{"compound": "CHNH adsorbed on CoAl(110) exposing both Al and Co atoms", "method": "rev-vdW-DF2", "Bader net charge Q_ads [e]": -1.02, "ΔΦ_ads at an area of 0.91 nm² per adsorbate [eV]": -0.54, "upper end of the adsorbate's harmonic vibrational spectrum [cm⁻¹]": 3330}